{"compound": "tetragonal TaGeAs", "space_group": "#107", "method": "DFT-LDA", "volume [Å³ per atom]": 15.9}